{"compound": "B1 C2 Mo1 W1", "space_group": "Imm2, #44", "system": "m/n superlattice, m = 3, n = 3", "method": "DFT-r2SCAN", "remark": "doubtful: the cells may differ in a second way, such as a distortion that only some of them made, so their differences needn't come from the stated change", "average distance from W to its 8 nearest neighbors [Å]": 2.306, "average distance from Mo to its 8 nearest neighbors [Å]": 2.313}